Computed values

reaction MoO(NH2)(g) → Mo(NH2)(g) + O(g)
functional: B2GP-PLYP-D3(BJ)//ωB97X-D3(BJ)
remark: not checked against measurements; a structure keeps a stray imaginary mode
bond dissociation energy at 0 K: 6.76 eV

the gas-phase dissociation RuH2F → RuHF + H
functional: CCSD(T)//ωB97X-D3(BJ)
remark: not checked against measurements; a species has a lower, rearranged form; a ground state's spin is unsure
bond dissociation energy at 0 K: 2.29 eV

gas-phase dissociation GeHEt → GeH + C2H5
functional: CCSD(T)//ωB97X-D3(BJ)
remark: not checked against measurements
bond dissociation energy at 0 K: 2.54 eV

reaction SiHFI2(g) → SiHI2(g) + F(g)
functional: PBE0-D3(BJ)//ωB97X-D3(BJ)
remark: not checked against measurements
bond dissociation energy at 0 K: 6.04 eV

reaction AsCl2(NCO)(g) → AsCl(NCO)(g) + Cl(g)
functional: ωB97M-V//ωB97X-D3(BJ)
remark: not checked against measurements
bond dissociation energy at 0 K: 3.18 eV

gas-phase dissociation InMe(O2CH) → InMe + O2CH
functional: PBE0-D3(BJ)//ωB97X-D3(BJ)
remark: not checked against measurements
bond dissociation energy at 0 K: 2.90 eV

gas-phase SiOCl(OH) fragmentation yielding SiOCl and OH
functional: r2SCAN-D4//ωB97X-D3(BJ)
remark: not checked against measurements
bond dissociation energy at 0 K: 5.03 eV

dissociation of gaseous BiH into Bi and H atoms
functional: B2GP-PLYP-D3(BJ)//ωB97X-D3(BJ)
remark: not checked against measurements
bond dissociation energy at 0 K: 2.12 eV

gas-phase ZnCl(NSi2H6) fragmentation yielding ZnCl and NSi2H6
functional: r2SCAN-D4//ωB97X-D3(BJ)
remark: not checked against measurements
bond dissociation energy at 0 K: 3.65 eV

gas-phase dissociation RhMeCl → RhMe + Cl
functional: r2SCAN-D4//ωB97X-D3(BJ)
remark: not checked against measurements; a ground state's spin is unsure
bond dissociation energy at 0 K: 3.46 eV

gas-phase dissociation GeCl2(OMe2) → GeCl2 + Me2O
functional: PBE0-D3(BJ)//ωB97X-D3(BJ)
remark: not checked against measurements
bond dissociation energy at 0 K: 0.65 eV

the gas-phase dissociation NiOBr → NiBr + O
functional: PBE0-D3(BJ)//ωB97X-D3(BJ)
remark: not checked against measurements; the double hybrid and the other functionals disagree
bond dissociation energy at 0 K: 3.39 eV

the gas-phase dissociation S2F2 → SSF + F, parent molecule: disulfur difluoride
functional: ωB97M-V//ωB97X-D3(BJ)
remark: not checked against measurements
bond dissociation energy at 0 K: 3.23 eV

reaction SiF2(OH)2(g) → SiF(OH)2(g) + F(g)
functional: B2GP-PLYP-D3(BJ)//ωB97X-D3(BJ)
remark: not checked against measurements
bond dissociation energy at 0 K: 6.98 eV

dissociation of gaseous PtBr into Pt and Br atoms
functional: r2SCAN-D4//ωB97X-D3(BJ)
remark: not checked against measurements; a ground state's spin is unsure
bond dissociation energy at 0 K: 2.99 eV

gas-phase MoCl2(OH) fragmentation yielding MoCl2 and OH
functional: ωB97M-V//ωB97X-D3(BJ)
remark: not checked against measurements
bond dissociation energy at 0 K: 4.25 eV

reaction C2HF(g) → C2H(g) + F(g), parent molecule: fluoroacetylene
functional: r2SCAN-D4//ωB97X-D3(BJ)
remark: not checked against measurements
bond dissociation energy at 0 K: 5.54 eV

gas-phase InCl(OH)2 fragmentation yielding InCl(OH) and OH
functional: r2SCAN-D4//ωB97X-D3(BJ)
remark: not checked against measurements
bond dissociation energy at 0 K: 3.33 eV

gas-phase dissociation dmp → CH2NMe2 + C2H4, parent molecule: 3-dimethylaminopropyl radical
functional: B2GP-PLYP-D3(BJ)//ωB97X-D3(BJ)
remark: not checked against measurements
bond dissociation energy at 0 K: 0.57 eV

the gas-phase dissociation SnMe3(NH2) → SnMe2(NH2) + CH3
functional: r2SCAN-D4//ωB97X-D3(BJ)
remark: not checked against measurements
bond dissociation energy at 0 K: 2.53 eV

the gas-phase dissociation CrOCl4 → CrCl4 + O
functional: ωB97M-V//ωB97X-D3(BJ)
remark: not checked against measurements; spin-contaminated
bond dissociation energy at 0 K: 1.83 eV

the gas-phase dissociation Al(OiPr)3 → Al(OiPr)2 + OiPr
functional: r2SCAN-D4//ωB97X-D3(BJ)
remark: not checked against measurements
bond dissociation energy at 0 K: 4.72 eV

gas-phase dissociation BiMe → Bi + CH3
functional: B2GP-PLYP-D3(BJ)//ωB97X-D3(BJ)
remark: not checked against measurements
bond dissociation energy at 0 K: 1.73 eV

reaction HfF3(NH2)(g) → HfF2(NH2)(g) + F(g)
functional: B2GP-PLYP-D3(BJ)//ωB97X-D3(BJ)
remark: not checked against measurements
bond dissociation energy at 0 K: 6.91 eV